With HSE06 hybrid DFT, we obtain for Ge substituting for Fe in LiFeSi2O6 in C2/c (1 in 4) (remark: not the ground state) a theoretical widest gap near the Fermi level of 1.677 eV, a theoretical gap between filled and empty levels of 1.326 eV, a net spin moment of the cell of 14 μB and a largest spin moment on one atom of 4.119 μB.
Calculations on a neutral Au vacancy defect in YRhAu₂ in No. 123 (cell size N_atoms = 32) with r2SCAN-L yield a density of states within about 0.4 eV of the Fermi level of 0.189 states/eV per atom.
With r2SCAN+D3(BJ)-ATM, we obtain for a Li dopant on a Hg site in Ag₂HgSnTe₄ in No. 121 (1-in-4 replacement) (remark: doubtful) a substitution energy of -1.3 eV.
With HSE06 hybrid DFT, we obtain for VP₄ in No. 12 (remark: doubtful: it includes the strain energy of another functional's geometry) an energy of formation of -0.4 eV per atom.
Calculations on the (010) facet of Cs₄RuO₄ in No. 12 (6.6 Å thick) with r2SCAN meta-GGA yield an electron affinity of 0.5 eV.
With LC-ωPBE, we obtain for BeZn₂Hg₂Te₅ in No. 6 a theoretical band gap of 5.8 eV.
Calculations on the (101̄0) facet of Rb₂AgRhCl₆ in No. 164 (12.0 Å thick) with HISS (remark: doubtful: it includes the strain energy of another functional's geometry) yield a surface energy of 0.1 J/m².
Calculations on Mg₂Ga₅ in No. 139 with DFT (PBEsol) yield a lattice constant a of 8.527 Å and a lattice constant c of 7.103 Å. Measurements on it find a = 8.627, c = 7.111 Å (Mg2Ga5 type, tI28).
Calculations on Co₄Pd₃ in No. 71 with DFT (PBEsol) yield a density of states within about 0.2 eV of the Fermi level of 0.965 states/eV per atom, a spin polarisation near the Fermi level of -64.34 %, a shear modulus (Hill average) of 81.67 GPa, a Young's modulus (Hill average) of 217.6 GPa, a largest spin moment on one atom of 1.879 μB and a Poisson's ratio (Hill average) of 0.332.
Calculations on Pb substituting for As in BaLaNi2As2 in P-3m1 (1 in 8) with HSE06 hybrid DFT (remark: doubtful: it includes the strain energy of another functional's geometry) yield a substitution energy of 2.2 eV.
With r2SCAN meta-GGA, we obtain for a Ca dopant on a Rb site in Rb₂LiInF₆ in No. 225 (1-in-8 replacement) (remark: doubtful: differences from other cells or methods may come from unequal k-meshes, smearings or other settings) a largest spin moment on one atom of 0.202 μB.
Calculations on the (0001) surface of V4Mo in R-3m (8.7 Å film) with vdW-DF2 (remark: doubtful: it includes the strain energy of another functional's geometry) yield a surface energy of 2.8 J/m².